Q: What does r²SCAN give for a TaCuGa₂(212) slab in P4/mmm?
A: The surface formation energy is 1.8 J/m^2.

Task: estimate the the study of adsorption in HSE06 (starting from r2SCAN's structures) result for the (100) surface of Rh3CuZn4 in I4/mmm.
Answer: E_ads of CO (HSE06) -2.036 eV

Task: estimate the r²SCAN result for HfCo₃Si₂ in C2/m.
Answer: density ρ 9.02 g cm⁻³, formation energy with respect to competing phases 39 meV/atom, atomisation energy per atom 5.55 eV atom⁻¹ and electronic density of states at the Fermi level N(EF) 0.41 per eV per atom

Q: What does r²SCAN give for HfNb₆Mo₂ in C2/m (face: (3 1 0))?
A: The E_surf of the energetically most favourable (310) termination is 2.19 J/m^2 and the electron work function ϕ of the (310) facet in its energetically favoured termination is 4.57 eV.

Task: estimate the GGA-PBEsol result for the (104) surface of ThOs2Ge2 in I4/mmm.
Answer: surface formation energy 1.6 J/m^2

Q: What does r2SCAN+rVV10 give for a CuHgInTe₃(011) slab in C222₁?
A: The surface formation energy is 0.4 J/m^2.

Task: estimate the band alignment (HSE06, as a correction to r2SCAN+rVV10) result for the (110) surface of CuCdGaS3 in P-4 (against: water).
Answer: CBM energy above the H⁺/H₂ level at pH 7 (HSE06) -0.13 eV, band-edge overpotential for oxygen evolution χ(O₂) at pH 7 (HSE06) 0.77 eV and HSE06 limiting driving force for water splitting at pH 7 on the most stable surface -0.13 eV

Q: What does r²SCAN give for the V_O⁰ defect in CuNbO₃ in C2/m?
A: The net magnetic moment of the vacancy supercell relative to the pristine supercell is 0.00 μB.

Q: What does optB86b-vdW give for Pt₁₇WO₃₆ in P-3m1?
A: The density ρ is 10.59 g cm⁻³ and the formation energy with respect to competing phases is 118 meV/atom.

Task: estimate the the study of adsorption in BEEF-vdW (on RPBE's structures) result for a HfTaC₂(10-14) slab in R-3m.
Answer: Bayesian error estimate σ for the adsorption energy of oxygen (BEEF-vdW) 0.13 eV

Task: estimate the r2SCAN+rVV10, against HSE06's band edges result for the Hᵢ defect in PbS₃ in P2₁/m.
Answer: ionisation energy of the defect's deepest level with respect to the closer band edge 0.24 eV, depth of the donor charge transition level from the CBM 0.24 eV, acceptor level position above Ev 0.42 eV and E_f(H_i⁺, EF = E_VBM) 0.57 eV

Q: What does r²SCAN give for Mn₁₁Pd₂₁ in P4/mmm?
A: The total magnetic moment per atom is 0.7 μB/atom.